1. tetragonal Mo-Pt compound MoPt₄ (space group No. 139): HISS density of electronic states g(E) within roughly 0.4 eV on either side of the Fermi level 0.634 states/eV per atom
2. orthorhombic calcium copper oxide CaCu₂O₃ (space group No. 59), point defect Sb_Cu, substituted fraction x = 1/16: r2SCAN density of electronic states g(E) within roughly 0.4 eV on either side of the Fermi level 0.293 states/eV per atom
3. ZrMn2Pd9 (space group P4/mmm), Zn substituting for Pd (site 4 of 4), 1 in 18: r2SCAN density of electronic states g(E) within roughly 0.4 eV on either side of the Fermi level 0.534 states/eV per atom, DOS spin polarization near E_F 5.52 %, total spin magnetic moment of the cell 17.68 μ_B, maximum spin magnetic moment on a single atom 4.117 μ_B
4. tetragonal V-Ni-Pd compound VNiPd₆ (space group No. 123): r2SCAN density of electronic states g(E) within roughly 0.4 eV on either side of the Fermi level 1.247 states/eV per atom
5. monoclinic NbSi₃C₄ (space group No. 6), neutral point defect Fᵢ, 32-atom host supercell: PBEsol density of electronic states g(E) within roughly 0.4 eV on either side of the Fermi level 0.205 states/eV per atom
6. monoclinic Ta-W-Mo compound Ta₅W₅Mo₂ (space group No. 12): PBEsol density of electronic states g(E) within roughly 0.4 eV on either side of the Fermi level 0.562 states/eV per atom
7. cubic hafnium zirconium nitride Hf₆Zr₂N (space group No. 225): rev-vdW-DF2 density of electronic states g(E) within roughly 0.4 eV on either side of the Fermi level 1.060 states/eV per atom
8. OsO₂Cl₂, point defect I_Cl in a sheet, substituted fraction x = 1/8: PBEsol density of electronic states g(E) within roughly 0.4 eV on either side of the Fermi level 0.694 states/eV per atom, DOS spin polarization near E_F -1.41 %
9. monoclinic tungsten titanium chromium carbide WTi₈CrC₁₀ (space group No. 12), neutral point defect W_Ti (site 2 of 4), 40-atom host supercell: PBEsol (remark: doubtful) density of electronic states g(E) within roughly 0.4 eV on either side of the Fermi level 0.298 states/eV per atom, total spin magnetic moment of the cell 0.090 μ_B, maximum spin magnetic moment on a single atom 1.222 μ_B
10. MgYAgCu (space group F-43m): LDA density of electronic states g(E) within roughly 0.4 eV on either side of the Fermi level 0.659 states/eV per atom
11. monoclinic ordered In₂.₅Ga₀.₅N₂Sb (space group No. 8), point defect As_N (site 3 of 4), dopant: As, 8.33%: r2SCAN+SOC density of electronic states g(E) within roughly 0.4 eV on either side of the Fermi level 0.123 states/eV per atom
12. tetragonal Mo-Ru-Cu compound Mo₂RuCu (space group No. 99): r2SCAN density of electronic states g(E) within roughly 0.4 eV on either side of the Fermi level 0.901 states/eV per atom
13. trigonal niobium molybdenum aluminum carbide Nb₃MoAl₂C₂ (space group No. 156), point defect Ta_Nb (site 1 of 3), substituted fraction x = 1/12: rev-vdW-DF2 density of electronic states g(E) within roughly 0.4 eV on either side of the Fermi level 0.398 states/eV per atom
14. trigonal ordered MoVS₃.₅Te₀.₅ (space group No. 156), neutral point defect v_Mo (6-fold site), 36-atom host supercell: r2SCAN+D3(BJ) density of electronic states g(E) within roughly 0.4 eV on either side of the Fermi level 0.332 states/eV per atom, DOS spin polarization near E_F -22.73 %, total spin magnetic moment of the cell 5.718 μ_B, maximum spin magnetic moment on a single atom 0.988 μ_B
15. SnPtS2Te2 (space group P3m1): HSE12s density of electronic states g(E) within roughly 0.4 eV on either side of the Fermi level 0.181 states/eV per atom
16. B11 TiAu (space group P4/nmm): PBEsol density of electronic states g(E) within roughly 0.4 eV on either side of the Fermi level 0.584 states/eV per atom